First-principles data

orthorhombic Cs4Au4I3Br9 (Amm2) | r2SCAN | density ρ: 5.463 g/cm3 | average nearest-neighbour interatomic distance: 2.802 Å | unit-cell parameter a: 11.58 Å | b-axis lattice constant: 11.29 Å | lattice parameter c: 11.26 Å | mean nearest-neighbour distance of Br: 2.474 Å
monoclinic InAlGa2P3Sb (Pm) | r2SCAN | density ρ: 4.350 g/cm3 | average nearest-neighbour interatomic distance: 2.425 Å | unit-cell parameter a: 7.029 Å | b-axis lattice constant: 4.060 Å | lattice parameter c: 7.042 Å | β (conventional cell): 109.6 degrees
Pt6Cu8SnPb (P-1) | r2SCAN | density ρ: 14.51 g/cm3 | average nearest-neighbour interatomic distance: 2.628 Å | unit-cell parameter a: 4.679 Å | b-axis lattice constant: 7.190 Å | lattice parameter c: 7.274 Å | mean separation ⟨d⟩ between tin and its 12 closest neighbors: 2.742 Å
monoclinic Sr2Ba3CdPb2Te8 (C2/m) | r2SCAN | density ρ: 5.768 g/cm3 | average nearest-neighbour interatomic distance: 3.312 Å | unit-cell parameter a: 16.56 Å | b-axis lattice constant: 9.529 Å | lattice parameter c: 9.521 Å | β (conventional cell): 125.1 degrees
trigonal SrBi2S6 (P-31m) | HSE06 | density ρ: 4.602 g/cm3 | average nearest-neighbour interatomic distance: 2.647 Å | mean separation ⟨d⟩ between strontium and its 6 closest neighbors: 3.050 Å
triclinic Ge2Sn3SiC6 (P1) | r2SCAN | density ρ: 5.978 g/cm3 | average nearest-neighbour interatomic distance: 1.839 Å | unit-cell parameter a: 5.760 Å | b-axis lattice constant: 5.845 Å | lattice parameter c: 6.034 Å | mean separation ⟨d⟩ between silicon and its 2 closest neighbors: 1.943 Å
LaY2Fe8Ni (R3m) | r2SCAN | density ρ: 7.117 g/cm3 | average nearest-neighbour interatomic distance: 2.636 Å | unit-cell parameter a: 5.185 Å | lattice parameter c: 24.72 Å | mean separation ⟨d⟩ between nickel and its 6 closest neighbors: 2.534 Å | mean separation ⟨d⟩ between iron and its 6 closest neighbors: 2.556 Å
monoclinic Zr4AsS5 (C2/m) | r2SCAN | density ρ: 4.590 g/cm3 | average nearest-neighbour interatomic distance: 2.567 Å | unit-cell parameter a: 16.04 Å | b-axis lattice constant: 3.712 Å | lattice parameter c: 7.464 Å | β (conventional cell): 102.3 degrees
monoclinic Ag4MnCoAl2S8 (C2) | r2SCAN | density ρ: 4.225 g/cm3 | average nearest-neighbour interatomic distance: 2.325 Å | unit-cell parameter a: 7.966 Å | b-axis lattice constant: 10.59 Å | lattice parameter c: 7.973 Å | β (conventional cell): 90.08 degrees
melilite-type Sr2CdGe2OS6 | HSE06 | density ρ: 3.632 g/cm3 | average nearest-neighbour interatomic distance: 2.243 Å | unit-cell parameter a: 9.686 Å | lattice parameter c: 6.250 Å | mean separation ⟨d⟩ between cadmium and its 4 closest neighbors: 2.513 Å; vs measured: density = 3.715 g/cm³ (tetragonal, X-ray density), a = 9.592 Å (tetragonal)
monoclinic NaLiAu2Br4 (P2/m) | PBEsol | density ρ: 5.241 g/cm3 | average nearest-neighbour interatomic distance: 2.505 Å | mean separation ⟨d⟩ between lithium and its 6 closest neighbors: 2.728 Å | mean separation ⟨d⟩ between sodium and its 6 closest neighbors: 2.910 Å
cubic NiAg7Al8 (Pm-3m) | r2SCAN | density ρ: 6.834 g/cm3 | average nearest-neighbour interatomic distance: 2.668 Å | unit-cell parameter a: 6.301 Å | mean separation ⟨d⟩ between nickel and its 8 closest neighbors: 2.606 Å | mean separation ⟨d⟩ between silver and its 8 closest neighbors: 2.748 Å